Simulation summary

crystal, space group, case, method, remark, result, measured
Y2Co5Ga4, Fmmm, -, DFT-r2SCAN, -, plasma frequency 2.77 eV; rms Fermi velocity 3.34 ×10⁵ m/s; resistivity times mean free path 23.3 ×10⁻¹⁶ Ω m²; lowest plasma frequency 2.63 eV; highest plasma frequency 3.04 eV; resistivity times mean free path along best axis 22.1 ×10⁻¹⁶ Ω m², -
Y3Ir2Al3, Pnma, -, DFT-r2SCAN, -, states at the Fermi level per eV per atom of its element (Y 4d) 0.93; states at the Fermi level per eV per atom of its element (Ir 5d) 0.45; states at the Fermi level per eV per atom of its element (Al 3p) 0.57, -
lithium orthoniobate (Li₃NbO₄), #139, -, DFT-HSE06, -, calculated band gap 2.61 eV, -
B2F4, P21/c, -, r2SCAN+rVV10, -, energy above hull 137 meV/atom; cohesive energy 5.23 eV/atom; density 2.27 g/cm³, "B2F4 (monoclinic, P21/c): density = 1.92 g/cm³ (calculated from unit cell)"
V₃Mn₂Al₃, #71, -, DFT-r2SCAN, -, unscreened plasma energy of free electrons 3.46 eV; least unscreened plasma energy over polarisations 2.04 eV; lowest plasmon 17.81 eV; sunlight absorbed by an opaque piece 46 %; daylight through a 10 nm film 21 %; width of hyperbolic range 0.00 eV, -
Ca₂ScNi₇P₃, #119, -, DFT-r2SCAN, -, colour CIELAB (L*) 76; colour CIELAB (a*) 1; colour CIELAB (b*) 2; colour CIELAB (C*) 2, -
InSb₃, #129, -, r2SCAN+rVV10, -, states at Fermi level with spin-orbit coupling 0.23 per eV per atom, -
BaNi₂As₄, #139, -, DFT-r2SCAN, -, "electrons per atom (filled shells, As 4p) 3.7; band centre from the Fermi level (filled shells, As 4p) -3.99 eV", -
Nb₃V₈Sb, #156, -, DFT-r2SCAN, -, permittivity at 633 nm (ε1) -0.62; permittivity at 633 nm (ε2) 33, -
Mg4RhPt3, I4/mmm, -, DFT-r2SCAN, -, absorption of a small sphere in water (400 to 700 nm) 20 μm²/μm³; absorption of a small sphere in water (700 to 1350 nm) 4.0 μm²/μm³, -
pyrochlore Lu₂Ru₂O₇, -, -, DFT-HSE06, -, calculated least direct gap 1.77 eV, -
Mg₅ZnIn₂, #139, -, DFT-r2SCAN, -, colour CIELAB (L*) 95; colour CIELAB (a*) 0.00; colour CIELAB (b*) 0.00; colour CIELAB (C*) 0.00, -
ScTiCu₄Sn₂, #123, -, DFT-r2SCAN, -, bulk modulus 117 GPa, -
Ag₂PbZrF₈, #47, -, DFT-r2SCAN, -, volume 14.8 Å³/atom, -
Y₈IrAg₂, #12, 193Ir Mössbauer spectrum, DFT-r2SCAN, -, isomer shift against Ir metal (Ir) 2.16 mm/s, -
Ba3InSb3, Pnma, -, r2SCAN+rVV10 shifted to the HSE06 gap, -, refractive index at long wavelengths 3.27; electronic permittivity 10.7; refractive index at 589 nm 3.90; birefringence at long wavelengths 0.157; birefringence at 589 nm 0.207; onset of direct absorption at 1 per μm 0.99 eV, -
Mg₃MnTa₃N₈, #166, -, DFT-r2SCAN, -, "sizes of spin moments (with spin-orbit coupling, Mn) 2.57 μB", -
AgTe₂F₁₁, #46, -, DFT-r2SCAN, -, energy above hull 36 meV/atom; cohesive energy 3.26 eV/atom; density 3.98 g/cm³; formation energy with spin-orbit coupling -2.026 eV/atom, -
Sr₄RhAu, #123, -, DFT-r2SCAN, -, nearest neighbours (Sr–Rh) 3.17 Å; nearest neighbours (Sr–Au) 3.27 Å, -
SrAgIn₅, #123, -, DFT-r2SCAN, -, resistivity times mean free path along worst axis 16.5 ×10⁻¹⁶ Ω m², -
Mg₄NiAg₃, #123, -, DFT-r2SCAN, "metallic, and in good metals electrons carry most of the heat", bulk over shear modulus 2.33; longitudinal sound speed 4.51 km/s; transverse sound speed 2.36 km/s; mean sound speed 2.64 km/s; Debye temperature 306 K; minimum lattice thermal conductivity 0.78 W/(m K), -
C₂₆H₂₆Cd₂N₄O₁₀, #2, -, r2SCAN+rVV10, -, effective density of valence states at 300 K 1.9e+21 per cm³; distance to the next valence band 0.00 eV, -
CsMn(SeO₄)₂, #12, -, DFT-r2SCAN, -, field gradient Vzz (Cs) -5.44 ×10²¹ V/m²; field gradient's asymmetry (Cs) 0.26; quadrupole coupling size (Cs) 0.451 MHz; highest NQR line (Cs) 0.096 MHz; field gradient Vzz (Mn) -5.66 ×10²¹ V/m²; field gradient's asymmetry (Mn) 0.29, -
HfSn₂F₈, #12, -, r2SCAN+rVV10, -, mean electron effective mass 1.20 m_e, -
SrAgBeF₅, #63, -, DFT-HSE06, -, calculated least direct gap 4.29 eV; calculated band gap with spin-orbit coupling 4.25 eV, -
KW₂O₂Br₆, #71, -, r2SCAN+U+rVV10, -, net magnetic moment 0.00 μB/atom, -
Hf₅BN₄, #87, -, DFT-r2SCAN, -, quadrupole coupling size (N) 0.303 MHz; highest NQR line (N) 0.253 MHz, -
Sc5Co2Bi, I4/mcm, -, DFT-r2SCAN, -, states at Fermi level with spin-orbit coupling 0.46 per eV per atom, -
CaSc₂Pd₄Ge₄, #71, -, DFT-r2SCAN, -, absorption of a small sphere in water (400 to 700 nm) 13 μm²/μm³; absorption of a small sphere in water (700 to 1350 nm) 5.1 μm²/μm³, -
Y3Cu2, Cmmm, -, DFT-r2SCAN, -, interband ε2 (0.5 eV) 76; interband ε2 (0.75 eV) 51; interband ε2 (1 eV) 34; interband ε2 (1.25 eV) 28; interband ε2 (1.5 eV) 19; interband ε2 (2 eV) 13, -
SrCaCu₂O₄, #139, -, DFT-r2SCAN, -, volume 12.4 Å³/atom, -
BiSb7, Pm, -, r2SCAN+rVV10, -, volume 31.4 Å³/atom, -